First-principles data

With rev-vdW-DF2, we obtain for the band of the symmetric C-H stretch of CH3 bonded to N (mixed with the C-H stretch of CH3 bonded to N; 6 modes per cell) at the reacting site after the step Hf-O-H* + Hf(NMe2)4 → Hf-O-Hf(NMe2)3* + HNMe2 (earlier: HfCl4 binds at O-H and loses Cl as HCl, then H2O replaces the grafted group's Cl with OH, releasing HCl (three times)) on α-cristobalite SiO2(101) surface with 4.9 single silanol groups per nm² (1.6 nm² cell) (remark: not checked against measurements; the product may have lower forms) a per-cell infrared absorption intensity for light polarized normal to the surface of 180 km/mol.